First-principles data

Q: What does LAK on r²SCAN geometries give for an In atom (bonded to 5 O; 3.83 Å from the defect) at an O vacancy holding one H (charge -1; as H on metal; the missing O was bonded to 2 Ga and 1 Zn; nearest metals Ga at 1.4 Å, Ga at 1.4 Å, Zn at 1.9 Å, Ga at 3.8 Å and In at 3.8 Å) in a-InGaZnO$_4$ (low density, 5.24 g/cc) (remark: such values missed their lab check, which had only other elements; a learned potential made the glass; metals trap two of the electrons, and in HSE06 such forms are almost never as stable as charge +1)?
A: The ¹¹⁵In quadrupolar coupling constant C_Q is 256 MHz.